First-principles data

TaWMoAl (112) (No. 47) by r2SCAN meta-GGA → workfunction 4.20 eV
K2La8O8Te5 (No. 139) by r2SCAN meta-GGA → E_f -2.99 eV atom⁻¹
Mg2Cr3N5 (No. 166) by r2SCAN meta-GGA → cell volume per atom 9.1 Å3/atom
HfNi14Si (101) (No. 123) by r2SCAN meta-GGA (remark: on the HfNi7 side of (101), N next to Hf, H to Ni) → r2SCAN energy of NH3 fragments coadsorbed on neighboring sites -1.78 eV
Co3Ir (No. 38) by r2SCAN meta-GGA → largest atom-resolved magnetic moment 2.03 μ_B, magnetization 1.54 T, Fermi-level spin polarization magnitude 49 %, energy by which FM order is favored over the best competing order 111 meV per magnetic atom
Ag16Cd8PtGe7S32 (No. 1) by r²SCANh → cell volume per atom 22.9 Å3/atom
RuAsP (No. 31) by r2SCAN meta-GGA → net magnetic moment μ 0.00 μ_B/atom
TiGe2O6 (110) (No. 136) by r2SCAN meta-GGA → surface formation energy 0.91 J/m2
CuHgBeAlTe4 (I-4) by r²SCAN+rVV10 → G 26 GPa, E-modulus 67 GPa
silicon ditelluride (SiTe2) (No. 14), (001) facet by r²SCAN+rVV10 → surface formation energy 0.11 J/m2
W4SiTe8 (No. 216), neutral tellurium monovacancy (V(Te)), Te-rich by r²SCAN+rVV10 → formation energy 2.78 eV
U3Hf5C8 (No. 12) by r2SCAN meta-GGA → cell volume per atom 13.7 Å3/atom
Y4Hf4N9 (Immm), (103) surface by r2SCAN meta-GGA → surface formation energy 1.26 J/m2
Y8AlSi2O16(AsO4) (No. 1) by HSE06 hybrid DFT → computed E_gap 5.80 eV
CaHg10TcTe4S8 (No. 1) by r²SCAN+rVV10 → net magnetic moment μ 0.00 μ_B/atom
ThPd5Ga2 (No. 139) by r2SCAN meta-GGA → cell volume per atom 16.5 Å3/atom
BeGaAsTe (R3m) by r2SCAN meta-GGA → computed E_gap 1.29 eV
LiRuAl2 (No. 225) by DFT (PBEsol) → bulk modulus B_0 131 GPa
Ba16GdSc15O40 (No. 6) by r2SCAN meta-GGA (remark: the magnetic order is undecided) → net magnetic moment μ 0.10 μ_B/atom
Ni10Ge3O16 (No. 166) by r²SCAN+U → E_f -1.49 eV atom⁻¹
cupric chromate (CuCrO4) (No. 2) by r²SCAN+U+rVV10 → G 33 GPa, E-modulus 86 GPa
Zr3TaN2 (010) (No. 63) by r2SCAN meta-GGA → workfunction 3.63 eV
Ag2CdSnS4 (10-1) (No. 6) by r²SCAN+rVV10 → surface formation energy 0.44 J/m2
NiAs2O4 (No. 135) by r2SCAN meta-GGA → cell volume per atom 13.7 Å3/atom